Compound & Space group & Case & Method & Computed band gap [eV] & lab value \\
\hline
Ti3Ru2Cu & P4/mmm & - & HSE12 & 0.00 & - \\
CaC2-type SrC2 & - & -2.4% equibiaxial strain in (110) & DFT (PBEsol) & 1.28 & - \\
LaInSe2 & #31 & - & RS-DDH+SOC & 1.54 & - \\
Zr2N & #141 & +4.5% biaxial (001) strain at constant perpendicular cell length & r2SCAN+SOC & 0.00 & - \\
Zr2N2Se & #194 & -0.5% equibiaxial strain in (0001) & HISS & 1.55 & - \\
Ga7NAs6 & #160 & - & HSE06 hybrid DFT & 0.00 & - \\
Mg6ZnO7 & #139 & - & v2-sregTM & 3.11 & - \\
LaLiBi2 & #129 & - & DFT (PBEsol) & 0.00 & - \\
CaNiF6 & #148 & - & HSE06 hybrid DFT & 4.35 & - \\
Sc4HfTiIn6 & #139 & +2.25% equibiaxial strain in (001) & DFT (PBEsol) & 0.00 & - \\
CdSnGeZnO4 & Pm & - & evGW0@r2SCAN & 1.62 & - \\
RbTlPdF3Br & Pm & -1% biaxial strain in the (001) plane & DD-r2SCANH & 4.39 & - \\
Sr2Ni2OSe2F2 & #139 & external pressure of 12 GPa & DFT (PBEsol) & 0.00 & - \\
LiAuAs2 & #12 & with the lattice vectors of LiAuP2 & r2SCAN meta-GGA & 0.33 & - \\
Al2O3 & #36 & +3% equibiaxial strain in (001) & HSE06 hybrid DFT & 5.74 & unstrained Al2O3 (phase not stated): band gap 8.7 eV (approximate value) \\
BaSrF2 & R-3m & -1.5% biaxial strain in the (0001) plane & HSE06 hybrid DFT & 0.00 & - \\